At the DFT (r2SCAN) level, Ba2Rh3IrP4 (P-4m2) shows a cell volume per atom of 19.9 Å3/atom.

At the DFT (r2SCAN) level, Pt8Si3 (I4/mcm) shows a cell volume per atom of 14.8 Å3/atom.

According to DFT (PBE), Ir2SiB2 (I4/mmm) has a cell volume per atom of 11.2 Å3/atom.

According to DFT (r2SCAN), Mg2Zr (P63/mmc) has a cell volume per atom of 22.1 Å3/atom.